Computed values

LiZn6AlO8 (Pmn21); r2SCAN+rVV10; volume 11.2 Å³/atom
CsBa11Th4Au24Zn8 (P6mm); r²SCAN; density 9.97 g/cm³; energy above competing phases 22 meV/atom; cohesive energy 3.61 eV/atom; states at Fermi level 0.61 per eV per atom
CdSnS2 (Pnma); r²SCAN; shear modulus 18 GPa; Young's modulus 46 GPa
(010) TlGa2(BO3)3 surface (Cc); band alignment in G0W0 (on r2SCAN's bands) (remark: a learned potential puts a cut that couldn't be used 0.24 J/m² lower); ionisation energy by G0W0 9.23 eV; electron affinity by G0W0 at the most stable face 4.41 eV
HfNTe (C2/c); HSEsol; magnetic moment 0.00 μB/atom
(110) half-Heusler HfRhSb surface; r²SCAN; surface energy 1.74 J/m2
Sr2NF (Pnma); r²SCAN; shear modulus 28 GPa; Young's modulus 73 GPa
LaYI3Br3 (R3); an estimate of Ce³⁺'s light (r2SCAN+U ΔSCF and a learned potential's force constants); estimated Stokes shift of Ce³⁺ 0.09 eV; estimated width of each of Ce³⁺'s two emission bands at 300 K 116 meV